Simulation summary

Task: estimate the r²SCAN result for Al6B (space group P-3m1).
Answer: formation energy 0.01 eV per atom

Task: estimate the r2SCAN+U result for Ni2MoO5 (space group P-1).
Answer: formation energy -1.51 eV per atom

Task: estimate the r²SCAN result for TiTa3N6 (space group #14).
Answer: volume 10.7 Å³ per atom

Q: What does r²SCAN give for Mn22GaB6 (space group #216)?
A: The net magnetic moment is 0.02 μB per atom.

Task: estimate the r²SCAN result for CaSc5Mn3 (space group #2).
Answer: density 3.43 g/cm³, energy above competing phases 64 meV/atom, cohesive energy 3.55 eV/atom and states at Fermi level 0.84 per eV per atom

Task: estimate the r²SCAN result for Ba2CuTaTe5 (space group #12).
Answer: formation energy -1.06 eV per atom

Task: estimate the r2SCAN+rVV10 result for TiMn3RuP4 (space group #2).
Answer: net magnetic moment 0.00 μB per atom

Q: What does r2SCAN+U give for molybdenum(III) oxide (space group #167)?
A: The shear modulus is 71 GPa and the Young's modulus is 188 GPa.

Task: estimate the r²SCAN result for the (112) surface plane of Mn2Co4SiAs (space group #123).
Answer: work function 4.53 eV

Q: What does r²SCAN give for AgAlTi2O6 (space group #164)?
A: The net magnetic moment is 0.00 μB per atom.

Task: estimate the r²SCAN result for LiY2VN4 (space group #4) (without spin polarization).
Answer: formation energy -1.38 eV per atom

Q: What does r2SCAN+rVV10 give for VSiSe3 (space group R-3)?
A: The calculated band gap is 0.58 eV.

Q: What does PBEsol give for Th4CoPd14In (space group #12) (remark: the magnetic order is undecided)?
A: The net magnetic moment is 0.00 μB per atom.

Task: estimate the r2SCAN+rVV10 result for xenon dibromide (space group #139).
Answer: net magnetic moment 0.00 μB per atom

Q: What does r2SCAN+rVV10 give for Zr2OSe3 (space group #62)?
A: The net magnetic moment is 0.00 μB per atom.

Task: estimate the r2SCAN+rVV10 result for Mo2SiO7 (space group P1).
Answer: volume 12.5 Å³ per atom